DFT results

r2SCAN ΔSCF on r2SCAN+rVV10 geometries run on amorphous Al2O3 with 7.2 F atoms/nm², surface Al atom (bonded to F and 4 O, and to F of the adsorbate; 1.6 Å below the adsorbate-free surface's top heavy atom) beside intact adsorbed ClF3, surface concentration Γ = 0.90 nm⁻² (remark: its lab check passed, but had no case like this; one small patch, and a learned potential made the glass; the surface is metastable, as it has a lower form; partly dissociated, with a bond stretched by over 18%; a bond of the surface opens) finished: Al 2p3/2 relative binding energy (substrate line set to zero) = 0.62 eV, initial-state contribution to the Al 2p3/2 core-level shift relative to the substrate peak = 0.38 eV, Al 2p3/2 core-level shift from the substrate line (final-state part only) = 0.24 eV